Computed values

| compound | symmetry | case | theory | remark | result |
|---|---|---|---|---|---|
| gas-phase proton-transfer reaction TaF5 + PH3 → Ta(PH2)F4 + HF | - | - | PBE0-D3(BJ)//ωB97X-D3(BJ) | the same calculation in ωB97M-V missed its lab check on activation energies; the saddle lies below the separated products | enthalpy of activation at 298 K (singlet pathway, from separated reactants) 103.0 kJ mol⁻¹ |
| RhAl | Pm-3m | vacancy-mediated Ca diffusion, at a Rh lattice site with a paired Rh vacancy, rich limits bounded by the pure elements or by spontaneously forming vacancies, no competing compounds included | RPBE on r²SCAN geometries | the same calculation in r2SCAN missed its lab check; may not be converged with the cell's size; an upper bound; diffusion in real samples may be far faster | E_a for diffusion, equilibrium c_v, Rh-rich 4.56 eV; E_a for diffusion, equilibrium c_v, Al-rich 2.97 eV |
| the reaction CH3CH(CH3)OH* → CH3CH(CH3)O* + H* on Ru(0001) precovered with 2.0 CH2CHCHCH2 per nm² | - | 1.02 nm² cell | harmonic transition-state theory on optB88-vdW//rev-vdW-DF2 | the same calculation in rev-vdW-DF2 missed its lab check on clean surfaces' barriers; any barrier to entering the layer is left out; may be too fast, as any rise to the separated fragments isn't counted | log10 γ (reaction probability per gas-phase collision with the surface, no blocking by the layer, 300 °C) -0.4 |
| the aqueous equilibrium [NbO(H2PO4)(OH)2(H2O)2] + H3PO4 ⇌ [NbO(H2PO4)2(OH)(H2O)2] + H2O | - | ligand, in any protonation state: phosphate | ωB97M-V/SMD//B3LYP-D4 with no outer waters | not checked against measurements, and ωB97M-V/SMD's mean absolute error on binding constants is 9.3 log units | log K at 25 °C 6.1; Δ_rG° at 25 °C -35.0 kJ mol⁻¹ |